formula	symmetry	system	functional	remark	result
Li5La5Si4N12	P-4b2	Mg on Li's site, site 2c at 0 0.5 0, in the growth that favours it most	r2SCAN with HSE06 band edges	further charges may be stable	midgap formation energy -0.58 eV
Cu3PSe3S	Cm	(010) surface, ending in CuPSeS over CuSe, from the bulk band edges	r2SCAN	-	ionisation energy 5.66 eV
La6As5Se	C2/m	(131) surface, ending in La6As5Se over La6As5Se	r2SCAN+rVV10	-	tensile surface stress τ averaged over in-plane directions 1.0 N/m
tetragonal CaPtAs(116) surface	I41md	As-terminated, with Ca beneath	r2SCAN	-	vacuum work function 4.11 eV
orthorhombic La2Mg4RhIr(100) surface	Amm2	terminated by a half layer of Mg, with LaRh beneath	r2SCAN	-	vacuum work function 3.24 eV
rhombohedral InF3	R-3c	point defect Li_i	DD-RSH-CAM	further charges may be stable	donor level (+/0) above Ev 10.09 eV; donor level (+/0) below Ec 0.31 eV
3C-SiC	F-43m	Al on Si's site next to C on Si's site	HSE06	-	pairing energy (Al_Si^- + C_Si^0 → (Al_Si-C_Si)^-, energy cost of separating the pair) -0.01 eV
monoclinic HfO2	-	H_i–N_O complex	HSE06	-	transition level (2+/0) above Ev 1.58 eV; transition level (2+/0) below Ec 4.11 eV; transition level (0/2−) above Ev 4.58 eV; transition level (0/2−) below Ec 1.11 eV
monoclinic C9H4N2O4Pb	P21/c	-	HSE06	-	calculated 1L band gap 4.35 eV
monoclinic Cu2SiTe3	Cc	point defect Vac_Si	r2SCAN+rVV10 with HSE06 band edges	-	number of unpaired spins in charge state -2 2
tetragonal La5Ag4Zn(100) surface	P4/mmm	Ag4Zn-terminated, with 5 La beneath	r2SCAN	-	vacuum work function 4.03 eV
monoclinic ordered MgTe0.5Se0.5	Cm	point defect Al_Mg, site 2a at 0.23 0 0.74, in the growth that favours it most	r2SCAN+rVV10 with HSE06 band edges	-	midgap formation energy -0.04 eV
rhombohedral Ba4HfO6(01-12) surface	R-3c	terminated by a half layer of Ba, with O beneath, from the bulk band edges	HSE06	-	EA -1.88 eV
orthorhombic SrAuIn(001) surface	Pnma	Sr-terminated, with Au beneath	r2SCAN	-	tensile surface stress τ averaged over in-plane directions 0.9 N/m
rhombohedral InIrSe3(0001) surface	R-3	In-terminated, with 3 Se beneath, from the bulk band edges	r2SCAN+rVV10	-	EA 4.28 eV
monoclinic ordered Sc0.25Al0.75N	Cm	point defect C_N, site 2a at 0.3 0 0.29	HSE06	-	transition level (3+/+) above Ev 0.88 eV; transition level (3+/+) below Ec 4.15 eV; donor level (+/0) above Ev 0.98 eV; donor level (+/0) below Ec 4.05 eV; acceptor level (0/−) above Ev 1.61 eV; acceptor level (0/−) below Ec 3.41 eV
tetragonal Sn3O4	P42/mbc	point defect Vac_O, site 8g at 0.33 0.83 0.25	r2SCAN with HSE06 band edges	-	double donor level (2+/+) above Ev 0.53 eV; double donor level (2+/+) below Ec 1.82 eV; donor level (+/0) above Ev 0.67 eV; donor level (+/0) below Ec 1.68 eV; acceptor level (0/−) above Ev 1.99 eV; acceptor level (0/−) below Ec 0.37 eV
2H β-GaSe	-	-	r2SCAN+rVV10 with HSE06 band edges	-	p-type doping limit above the VBM -0.62 eV
monoclinic Sn(SO3)2	P21/c	point defect Ga_Sn, in the growth that favours it most	r2SCAN with HSE06 band edges	further charges may be stable	midgap formation energy 0.86 eV
Ta3O7F	Cmmm	(010) surface, ending in O over Ta	r2SCAN	-	outward relaxation of surface O atoms relative to the slab center 0.21 Å
orthorhombic Ca2Al2O5	Ima2	point defect Si_Al, site 4b at 0.25 0.57 0.04, in the growth that favours it most	r2SCAN with HSE06 band edges	-	ΔEf(q = +1) with the Fermi energy at the VBM -2.73 eV
cubic K2PbNi(NO2)6(110) surface	Fm-3	O-terminated, with 2 O, 2 N, O and 2 O beneath	r2SCAN+U	-	site-projected magnetic moment of the outermost Ni atoms 1.56 μ_B
SrSb2F12	P-1	Cr on Sb's site	r2SCAN+rVV10 with HSE06 band edges	-	number of unpaired spins in charge state +1 0.00; number of unpaired spins in charge state 0 1; number of unpaired spins in charge state -1 2; number of unpaired spins in charge state -2 3
diamond cubic Si	Fd-3m	Te_Si–Ga_Si complex	HSE06	-	donor level (+/0) above Ev 1.07 eV; donor level (+/0) below Ec 0.07 eV